- a-HfO2, reaction Hf-O + H2O → Hf-OH + H-O of one molecule with one Hf-O bond, at one 1.92 Å bond picked for a low transition state and for a low product, with the attacked Hf bonded to 7 O, and the leaving O to 2 Hf at an angle of 113° to the bond, in the product: r²SCAN+rVV10 (remark: a learned potential made the glass; other bonds change too; the attacked bond doesn't fully break) distance from the attacked Hf to the leaving O 2.07 Å, distance from the attacked Hf to the molecule's O 2.19 Å, distance from the molecule's O to the transferred H 1.96 Å, distance from the leaving O to the transferred H 0.97 Å
- a-HfSiO4, reaction Hf-O + H2O → Hf-OH + H-O of one molecule with one Hf-O bond, at one 2.24 Å bond picked as typical, with the attacked Hf bonded to 6 O, and the leaving O to 1 Si and 2 Hf at angles of 104° and 127° to the bond, with the molecule beside it, before it reacts: r²SCAN+rVV10 (remark: a learned potential made the glass; other bonds change too) distance from the attacked Hf to the leaving O 2.18 Å, distance from the attacked Hf to the molecule's O 4.56 Å, distance from the molecule's O to the transferred H 0.98 Å, distance from the leaving O to the transferred H 2.69 Å
- amorphous HfAl2O5, reaction Hf-O + H2O → Hf-OH + H-O of one molecule with one Hf-O bond, at one 2.08 Å bond picked as typical, with the attacked Hf bonded to 7 O, and the leaving O to 1 Al and 3 Hf at angles of 100°, 100° and 115° to the bond, in the product: r²SCAN+rVV10 (remark: a learned potential made the glass; other bonds change too; the molecule falls apart with no barrier; the attacked bond doesn't fully break) distance from the attacked Hf to the leaving O 2.09 Å, distance from the attacked Hf to the molecule's O 2.50 Å, distance from the molecule's O to the transferred H 2.54 Å, distance from the leaving O to the transferred H 1.00 Å